formula & space group & system & theory & remark & result \\
\hline
pristine W(110) & - & reaction Hf(NEtMe)4 → C12H31HfN4* + H* (by C-H scission; Hf(NEtMe)4 = tetrakis(ethylmethylamido)hafnium) at a full inhibitor layer of acetic acid (bound by AcOH → C2H3O2* + ½ H2; 7.4 per nm²), less one molecule per cell,, 1.48 nm² cell, gas at 10 Pa & transition-state theory on r²SCAN+rVV10 & not checked against measurements; an unconfirmed saddle; with estimated vibrations & Arrhenius activation energy of the surface reaction starting from the adsorbed state at 250 °C 1.63 eV; log10 of the first-order pre-exponential factor for reaction of the adsorbed species in s⁻¹ at 250 °C 9.4; log10(k/s⁻¹) from the adsorbed state at 250 °C -6.3; log10 of the rate constant of the reverse reaction in s⁻¹ at 250 °C 8.4; decadic logarithm of the reaction probability per incident molecule at 250 °C -22.1 \\
sulfur at the (10-11)[1-210] symmetric tilt grain boundary in hcp ruthenium & - & one solute atom per 0.66 nm² & DFT (r2SCAN) & only its sign was checked against measurements & effect of solute on work of separation, per solute atom, Rice-Wang (positive = cohesion-enhancing, negative = embrittling), without solute rearrangement to other surface sites -2.72 eV; segregation-induced change in ideal work of fracture per unit area, solute staying at its as-cleaved site -0.66 J m-2 \\
N_O defect in a-In-Ga-Zn-O with a cation ratio of In:Ga:Zn = 3:1:1 & - & mean over sites & hybrid DFT (HSE06) & a learned potential made the glass; not checked against measurements, and a related check on crystals missed; a single hole may be bound too weakly & effective electron correlation energy (U) -0.07 eV \\
CH3CH2CH2* → CH3CHCH2* + H* on Ni/Si-terminated NiSi(111) & - & - & optB88-vdW//rev-vdW-DF2 & not checked against measurements & ΔE_rxn (species adsorbed separately) -0.19 eV \\
polar o-phase (Pca21) ZrO2 (011) film with 7 layers of metal ions and vacuum on both sides & - & polar axis c, bare & LDA on r²SCAN+rVV10 geometries & not checked against measurements; includes the effect of the field from its faces' net charge; it may have no barrier to the lower form; only metastable & slab energy in excess of the bulk crystal divided by the total area of both surfaces 1.834 J m-2; energy above the bulk monoclinic (P21/c) polymorph 658.9 meV per cation \\
hafnon (hafnium orthosilicate) & - & F_O center, in the growth that favours it most, with chemical potentials relative to the elements of -4.45 eV for F and -4.53 eV for O & r²SCAN with HSE06 band edges & not checked against measurements & E_f(q = +1, EF = E_VBM) -3.27 eV; E_f(q = -1, EF = E_VBM) 7.54 eV; defect formation energy at mid-gap 0.35 eV \\
gaseous HfH2F & - & name: fluorodihydridohafnium & ωB97X-D3(BJ) & a structure keeps a stray imaginary mode & Hirshfeld charge on Hf 0.68 e; Hirshfeld atomic charge of each H -0.20 e; Hirshfeld charge on F -0.28 e; unpaired spin population on hafnium from Hirshfeld analysis 0.97; Hirshfeld ρs per H atom 0.01; unpaired spin population on fluorine from Hirshfeld analysis 0.01 \\
the reaction CNH2* → CNH* + H* on Si-terminated tetragonal WSi2(112) & - & - & rev-vdW-DF2 & this method missed its lab check; the surface itself rearranges & forward barrier Ea,fwd, referenced to the adsorbed reactant 1.03 eV \\
reaction SiBr* → Br* + Si* on Si-terminated HfSi(210) (axes b < c < a) & - & - & harmonic transition-state theory on r²SCAN+rVV10//rev-vdW-DF2 & the same calculation in rev-vdW-DF2 missed its lab check on barriers & log10 of the forward rate constant in s⁻¹ at 200 °C 11.4; log10 of the forward rate constant in s⁻¹ at 300 °C 11.6; log10 of the forward rate constant in s⁻¹ at 400 °C 11.8; lg(k_rev/s⁻¹) at 300 °C, site-normalised, unit coverages 6.6 \\
amorphous HfO2 with 6.7 OH per nm² & - & inhibitor layer of butylamine (bound by BuNH2 + OH* → C4H10N* + H2O), 1.19 nm² cell & rev-vdW-DF2//r²SCAN+rVV10 & r2SCAN+rVV10 missed its lab check on layers' densities and losses; one patch of a glass that a learned potential made & reaction energy per newly adsorbed molecule as the surface density rises from 0 to 0.8 molecules/nm² 0.33 eV; reaction energy per newly adsorbed molecule as the surface density rises from 0.8 to 1.7 molecules/nm² 0.44 eV; reaction energy per newly adsorbed molecule as the surface density rises from 1.7 to 2.5 molecules/nm² 0.33 eV; reaction energy per newly adsorbed molecule as the surface density rises from 2.5 to 3.3 molecules/nm² 0.44 eV \\
amorphous indium gallium zinc oxide with an atomic ratio of In:Ga:Zn = 2:1:1 & - & Zn atom (neighbours O at 1.94, 2.02 and 2.02 Å; nearest metal Zn at 2.88 Å; 1.87 Å from the defect) with the most spin in its sphere at an O vacancy (charge +1; the missing O was bonded to 2 In and 2 Zn; nearest metals Zn at 1.9 Å, Zn at 2.0 Å, In at 2.4 Å, In at 2.5 Å and Ga at 3.3 Å) & DFT (r2SCAN) & not checked against measurements; a learned potential made the glass; it may ionize in a larger cell; the isotropic part lacks core polarization; this form is never the stable one in HSE06 & isotropic part of the ⁶⁷Zn hyperfine interaction 355 MHz; principal ⁶⁷Zn hyperfine coupling constant of smallest magnitude 348 MHz; intermediate-magnitude principal value of the ⁶⁷Zn hyperfine tensor 349 MHz; largest-magnitude principal component of the zinc-67 hyperfine interaction 369 MHz \\
Al substituting for Cu at the metastable form of the coincidence interface of Al-terminated θ-CuAl2(001) with Ta-terminated WC-type TaN(0001) & - & one antisite atom per 1.08 nm², matched at 3:15 surface cells, rotated by 15°, TaN strained by 0.1% and -3.7% & RPBE & the same calculation in r2SCAN missed its lab check; an idealized interface, with no sites tried inside the TaN; the clean interface may be only metastable; the fracture surfaces are metastable; a lower, rearranged form on a fracture surface isn't counted; the conductor would break within itself first & change in work of separation per antisite atom from the Rice–Wang model, antisite on the CuAl2 fracture surface, negative for embrittlement 0.51 eV \\
AlN in the amorphous state & - & one H2 molecule, at one cell's bottleneck, in a ring of 3 Al and 3 N atoms, centred 1.63 Å from the nearest atom of the undisturbed glass, closest contact H to N 1.67 Å, at the transition state & r²SCAN+rVV10 & a learned potential made the glass; for the intact gas, which may also react with the glass & guest harm. vib. freq. (highest, glass fixed) 3990 1/cm; harmonic wavenumber ν̃ of the 2nd highest guest mode in a rigid glass matrix 1650 1/cm; 3rd highest harmonic frequency from the guest-only partial Hessian 1520 1/cm; 4th highest harmonic frequency of the guest (host atoms fixed) 1080 1/cm; 5th highest harmonic frequency of the guest (host atoms fixed) 620 1/cm \\
amorphous In-Ga oxide (In:Ga = 1:2) & - & O atom (neighbours Ga at 1.84 Å (which has 3 O), Ga at 1.89 Å (5 O), Ga at 1.90 Å (4 O); 2.74 Å from the defect) at an O vacancy (charge +1; the missing O was bonded to 2 In and 2 Ga; nearest metals Ga at 1.8 Å, In at 2.1 Å, In at 2.2 Å, Ga at 2.5 Å and Ga at 3.8 Å) & LAK on r²SCAN geometries & not checked against measurements; a learned potential made the glass; this form is never the stable one in HSE06 & isotropic ¹⁷O hyperfine constant a_iso -60.2 MHz; smallest-magnitude ¹⁷O A-tensor principal component -49.1 MHz; principal ¹⁷O HFCC (middle in magnitude) -49.4 MHz; oxygen-17 principal hyperfine parameter A of largest magnitude -82.2 MHz \\
A15 triniobium aluminide & Pm-3n, #223 & r2SCAN structure & LAK & the lattice has imaginary phonons at 295 K in one or more functionals & ρ₀ × λ, isotropic constant electron mean free path 7.38 ×10⁻¹⁶ Ω m² \\
amorphous InGaZnO4 with a low mass density of 5.53 g cm⁻³ & - & O atom (bonded to 1 In and 2 Ga; 2.78 Å from the defect) at an O vacancy (charge 0; the missing O was bonded to 1 In, 2 Ga and 1 Zn; nearest metals Ga at 1.7 Å, Zn at 1.8 Å, In at 2.4 Å, Ga at 2.5 Å and Ga at 3.4 Å) & DFT (r2SCAN) & not checked against measurements; a learned potential made the glass; with the core hole its sign may differ & initial-state O 1s core-level binding energy shift relative to the O average in the defect-free film 0.07 eV; initial-state ΔBE(O 1s) vs. the same atom without the defect -0.18 eV \\
gaseous SiCl2(NEtMe) & - & name: dichloro(ethylmethylamido)silicon & binary-encounter-Bethe (BEB) theory on Hartree-Fock orbitals with an ωB97M-V threshold & not checked against measurements & total ionization cross section at an incident electron energy of 50 eV 17.7 Å²; total ionization cross section at an incident electron energy of 70 eV 18.8 Å²; total ionization cross section at an incident electron energy of 100 eV 18.2 Å²; total ionization cross section at an incident electron energy of 200 eV 14.3 Å²; total ionization cross section at an incident electron energy of 500 eV 8.28 Å²; total ionization cross section at an incident electron energy of 1000 eV 4.99 Å² \\
epitaxial Nb film lattice-matched in plane to the bare TaC(100) substrate & - & - & r²SCAN+rVV10 & this method missed its lab check on wetting & formation energy per atom of monolayer 1 relative to the unstrained bulk metal (negative = wetting) 0.50 eV; change in surface free energy from the first ML at 0 K, with the metal chemical potential set to the bulk metal 0.80 J m-2; Eb per atom at 1 ML vs. free atoms (positive = bound) 6.26 eV \\
wurtzite Al0.75Sc0.25N with Ga on 8.33% of the cation sites & - & (0001) film at +2% biaxial strain, one quasi-random Al32Sc12Ga4N48 cell & DFT (PBEsol) & not checked against measurements & c-axis longitudinal acoustic velocity with piezoelectric stiffening 8.40 km s⁻¹ \\
t-ZrO2:Be (P42/nmc) with 3.12% Be on the cation sublattice and 1.56% charge-compensating V_O on the O sublattice & - & clamped to the polar phase's (001) plane at 0% biaxial strain, in its own lowest orientation, one quasi-random Zr31BeO63 cell & DFT (LDA) & not checked against measurements & direction-averaged optical permittivity 5.43 \\
a-SiO2 with 4.1 surface OH sites per nm² & - & band of the O-H stretch of OH bonded to Si (2 modes per cell) at the reacting site before the step O-H* + SiH2I2 → O-SiH2I* + HI, 1.5 nm² cell & r²SCAN+rVV10 & not checked against measurements; one small patch, and a learned potential made the glass & infrared band strength per cell for out-of-plane polarisation 65 km/mol \\
N on O's site in amorphous In-Ga-Zn oxide (In:Ga:Zn = 1:2:1) & - & at an O site originally bonded to Ga at 1.88 Å, Zn at 2.03 Å, Zn at 2.12 Å, In at 2.32 Å & DFT (r2SCAN) & a learned potential made the glass; not checked against measurements, and a related check on crystals missed; a single hole may be bound too weakly; one site in one model & (1+/0) thermodynamic transition level below the conduction band edge 1.13 eV; (0/1−) thermodynamic transition level below the conduction band edge 1.31 eV; (1+/0) thermodynamic transition level above the valence band edge 0.44 eV; (0/1−) thermodynamic transition level above the valence band edge 0.26 eV \\
a-Al2O3 slab with 7.2 surface OH per nm² & - & reaction [C6H5N]H* + Hf(NMe2)4 → [C6H5N]Hf(NMe2)3* + HNMe2 (Hf(NMe2)4 = tetrakis(dimethylamido)hafnium) at a full inhibitor layer of aniline (bound by aniline + OH* → C6H6N* + H2O; 4.5 per nm²), less one molecule per cell,, 1.11 nm² cell & ωB97M-V//r²SCAN+rVV10 & not checked against measurements; one patch of a glass that a learned potential made; the slab has a lower form & energy of the transition state with respect to the separated reactants 0.78 eV; ΔE‡ (from the adsorbed state) 1.62 eV; ΔEr for forming the adsorbed products from the non-interacting reactants 0.16 eV; reaction energy from the separated reactants to the separated products 0.12 eV \\
gas-phase reaction SeHCl → SeH + Cl & - & - & r²SCAN-D4//PBE0-D3(BJ) & - & bond dissociation enthalpy at 298 K 250.0 kJ/mol \\
Si-doped antipolar o-ZrO2 (Pbca) with Si on 6.25% of cation sites and 1.56% of O sites vacant without charge compensation & - & stress-free, one quasi-random Zr30Si2O63 cell & r²SCAN+rVV10 & not checked against measurements & energy relative to the polar orthorhombic Pca2_1 phase 18.0 meV per formula unit \\
gas-phase reaction In(acac) + H2O → In(OH) + Hacac & - & acac: acetylacetonato & ωB97M(2)//PBE0-D3(BJ) & not checked against measurements & enthalpy change of the reaction at 298 K 73.0 kJ/mol \\
tungsten monocarbide & P-6m2, #187 & vacancy-mediated migration of Co, on W's site, paired with a vacancy of W & DFT (r2SCAN) & not checked against measurements & Eb(solute–vacancy), with Eb > 0 for attraction 0.33 eV \\
gas-phase ion-pair formation e⁻ + Al(allyl)Me2 → AlMe2⁺ + allyl⁻ + e⁻ & - & - & r²SCAN-D4//ωB97X-D3(BJ) & not checked against measurements & thermochemical threshold at 0 K 8.60 eV \\
gas-phase dissociative electron attachment e⁻ + AuMe(PH3) → AuMe⁻ + PH3 & - & - & ωB97M-V//ωB97X-D3(BJ) & not checked against measurements & thermochemical threshold at 0 K 0.88 eV \\
pristine Mo(110) & - & reaction MoOF4 → MoOF3* + F* at a full inhibitor layer of bis(dimethylamino)dimethylsilane (bound by SiMe2(NMe2)2 → SiC6H17N2* + ½ H2; 2.0 per nm²), 1.54 nm² cell & optB88-vdW//r²SCAN+rVV10 & not checked against measurements; the inhibitors move aside, over an unknown barrier & ΔEr for forming the adsorbed products from the non-interacting reactants -3.75 eV \\
amorphous indium gallium zinc oxide with an atomic ratio of In:Ga:Zn = 3:1:2 & - & O atom (bonded to 3 In and 1 Ga; 3.36 Å from the defect) at interstitial H (charge -1; as a hydroxyl; nearest metals Zn at 2.5 Å, Ga at 2.6 Å, Zn at 2.6 Å, Zn at 2.6 Å and In at 2.7 Å) & HSE06 on r²SCAN geometries & such values missed their lab check; a learned potential made the glass; it may ionize in a larger cell; metals trap two of the electrons, and in HSE06 such forms are almost never as stable as charge +1; includes a lasting rearrangement of the glass & ¹⁷O QCC (C_Q) 2.82 MHz \\
removal of one chlorine atom from an isolated CFCl molecule to leave CF & - & - & r²SCAN-D4//ωB97X-D3(BJ) & not checked against measurements & 0 K bond dissociation energy 3.49 eV \\